| Formula | Space group | System | Functional | Remark | Result |
|---|---|---|---|---|---|
| ordered Cd0.25Zn0.75O | Pmn21 | Cu_{Cd} defect, 1 in every 4 substituted | DFT-LDA | - | total spin moment per cell 1 Bohr magnetons; maximum spin magnetic moment on a single atom 0.529 Bohr magnetons |
| In6As5Sb | P-4m2 | Zn_{In} defect (site 3 of 3), with 8.33% zinc | r2SCAN meta-GGA | doubtful | total spin moment per cell 0.478 Bohr magnetons; maximum spin magnetic moment on a single atom 0.057 Bohr magnetons |
| Mg3Zn5S5Se3 | Pm | Cu_{Zn} defect (site 4 of 5), 1 in every 10 substituted | BLYP | doubtful: the moment doesn't fit the electron count, so bands are partly filled on this k-mesh | total spin moment per cell 0.555 Bohr magnetons; maximum spin magnetic moment on a single atom 0.184 Bohr magnetons |
| Hg3Zn4S7 | I-4m2 | neutral V_{Hg} defect (site 1 of 2), cell size N_atoms = 28 | DFT-LDA | doubtful | total spin moment per cell 0.475 Bohr magnetons; maximum spin magnetic moment on a single atom 0.083 Bohr magnetons |
| fct iron platinum | - | In_{Pt} defect, 1 in every 16 substituted | DFT (PBEsol) | doubtful | total spin moment per cell 50.55 Bohr magnetons |
| Fr2AgInCl6 | Fm-3m | Mg substituting for In, 1 in 4 | HSE06 hybrid DFT | doubtful | total spin moment per cell 1 Bohr magnetons |
| K2AuBi | Cmcm | Si_{Bi} defect, 1 in every 8 substituted | r2SCAN meta-GGA | - | total spin moment per cell 1 Bohr magnetons; maximum spin magnetic moment on a single atom 0.211 Bohr magnetons |
| CsOsNO3 | Pnma | Cl substituting for O (3-fold site), 1 in 12 | DFT (PBEsol) | - | total spin moment per cell 1 Bohr magnetons; maximum spin magnetic moment on a single atom 0.300 Bohr magnetons |
| HfSeH2 | R-3m | neutral Hf vacancy, 32-atom cell | rVV10 | doubtful: the moment doesn't fit the electron count, so bands are partly filled on this k-mesh | total spin moment per cell 0.864 Bohr magnetons; maximum spin magnetic moment on a single atom 0.357 Bohr magnetons |
| Ca3ScCoO6 | R-3c | Zn_{Co} defect, 1 in every 4 substituted | DFT (PBEsol) | - | total spin moment per cell 1 Bohr magnetons; maximum spin magnetic moment on a single atom 0.282 Bohr magnetons |
| Cu2CdGeTe4 | I-42m | Mn substituting for Cu, 1 in 8 | r2SCAN meta-GGA | doubtful: the moment doesn't fit the electron count, so bands are partly filled on this k-mesh | total spin moment per cell 4.37 Bohr magnetons; maximum spin magnetic moment on a single atom 4.386 Bohr magnetons |
| cubic barium metastannate | - | B_{Sn} defect, 1 in every 8 substituted | vdW-DF-cx | - | total spin moment per cell 1 Bohr magnetons; maximum spin magnetic moment on a single atom 0.211 Bohr magnetons |
| rutile tin(IV) oxide | - | Zn_{Sn} defect, 1 in every 8 substituted | mBEEF | - | total spin moment per cell 1.969 Bohr magnetons; maximum spin magnetic moment on a single atom 0.254 Bohr magnetons |
| SrCuSeF | P4/nmm | Sb_{Se} defect, 1 in every 8 substituted | DFT-LDA | doubtful | total spin moment per cell 0.270 Bohr magnetons; maximum spin magnetic moment on a single atom 0.034 Bohr magnetons |
| M-yttrium orthoniobate | - | Co_{Nb} defect, 1 in every 4 substituted | DFT (PBEsol) | - | total spin moment per cell 4 Bohr magnetons; maximum spin magnetic moment on a single atom 2.281 Bohr magnetons |
| In4NAs3 | P-4m2 | neutral In vacancy (next to 4 As), 32-atom cell | r2SCAN meta-GGA | doubtful | total spin moment per cell 0.110 Bohr magnetons; maximum spin magnetic moment on a single atom 0.013 Bohr magnetons |